Calculated properties

* CuZn2GaTe4 (I-42m), holes: r2SCAN with spin–orbit coupling (remark: The undoped crystal's own electrons and holes change the coefficient by 10 μV/K or more up to 10¹⁸ per cm³ at 900 K, and the second set's often at heavier doping and lower temperature too. Those values hang on the gap, and on giving electrons and holes the same relaxation time. r2SCAN usually makes a gap too narrow. HSE06 gives these bands a gap of 1.54 eV) (PF/τ)_max (300 K) 5.3 ×10¹⁰ W/(m K² s), (PF/τ)_max (600 K) 16 ×10¹⁰ W/(m K² s), (PF/τ)_max (900 K) 33 ×10¹⁰ W/(m K² s)
* SeS₂ (C2), conduction-band electrons: r2SCAN with spin–orbit coupling maximum S²σ/τ at room temperature for abs(S) ≥ 100 μV/K 15 ×10¹⁰ W/(m K² s)